DFT results

formula, space group, method, enthalpy of formation [eV per atom]
ZrTaC2, R-3m, GGA-PBEsol, -0.86